We ran HISS on O_i in amorphous InGaZnO4 (at a site where it rests at charge 0 as a peroxide ion, with O bonded to Ga at 1.88 Å, Zn at 2.07 Å, and O bonded to Zn at 2.00 Å, Zn at 2.22 Å) (remark: a learned potential made the glass; not checked against measurements, and a related check on crystals missed; a single hole may be bound too weakly; one site in one model) and found that its E_CBM - E(-1/0) is 1.02 eV and its acceptor ionization energy (-1/0) is 2.47 eV.
When the reaction [C6H5N]H* + MoCl5 → [C6H5N]MoCl4* + HCl at a full inhibitor layer of aniline (bound by aniline → C6H6N* + H*; 1.4 per nm²) on dried a-SiO2 with strained, exposed Si sites and 1.4 free OH/nm² (1.45 nm² cell) is calculated with HSE06-D3(BJ)//r²SCAN+rVV10 (remark: not checked against measurements; its electronic state is in doubt; one patch of a glass that a learned potential made; the slab has a lower form), the transition-state energy relative to the separated reactants is 0.76 eV and the activation barrier relative to the adsorbed state is 1.85 eV.